Calculations on P randomly substituted for Co in Co in P6_3/mmc (c = 3.1/100 per lattice site, FM starting guess) with PBEsol yield a shortest P–P distance of 2.85 Å, a closest P···Co contact of 2.29 Å and a shortest Co–Co distance of 2.37 Å. Calculations on P randomly substituted for Al in Al in Fm-3m (12.0 defects per 100 lattice sites) with PBEsol yield a shortest P–P distance of 3.09 Å, a closest P···Al contact of 2.42 Å and a shortest Al–Al distance of 2.69 Å.